Simulation summary

SnSSe, isolated sheet; r2SCAN+rVV10 (remark: doubtful: the differences between the cells may be largely numerical noise or rounding); m$_e$*: 0.34 m0
WCrO$_6$ [Cmm2], sheared by +3.6% between the [010] and [001] axes; PBE (remark: doubtful); m$_e$*: 1.02 m0
InNbO$_4$ [P$\bar{4}$m2], at 4 GPa; PBEsol (remark: doubtful); m$_e$*: 0.68 m0
Mg$_3$Cd$_2$O$_5$ [I4/mmm], ε$_{biax}$ = +2.4% in the (100) plane; PBEsol; m$_e$*: 0.21 m0